CH2ClI in Pna2_1, No. 33
functional: r2SCAN+D3(BJ)
directional harmonic mean hole mass ⟨1/m_h*⟩⁻¹: 2.715 m₀

Ta7Cr intermetallic in I4/mmm, No. 139, in the V7Cr lattice
functional: r2SCAN
theoretical band gap: 0.00 eV

ordered Cs0.5K0.5HI2 in I422, No. 97
functional: HSE06
electron effective mass m*: 0.33 m₀

Hf3GeO in Cmcm, No. 63, -1.2% uniaxial strain parallel to [100]
functional: PBEsol
remark: doubtful: the k-mesh, or the interpolation on it, may be too coarse
average DOS within approximately ±0.2 eV of the Fermi level: 0.317 states/eV per atom

In4N2AsSb in P-4m2, No. 115, +0.5% uniaxial strain parallel to [100]
functional: optB88-vdW
average DOS within approximately ±0.2 eV of the Fermi level: 0.251 states/eV per atom

Y3TiO in Pm-3m
functional: LDA
net magnetic moment μ: 0.00 μB per atom

Nb2C in Pnnm
functional: vdW-DF-cx
average DOS within approximately ±0.2 eV of the Fermi level: 0.461 states/eV per atom

C10H5Cl2NO2 in P-1, No. 2
functional: r2SCAN-L
theoretical band gap: 2.93 eV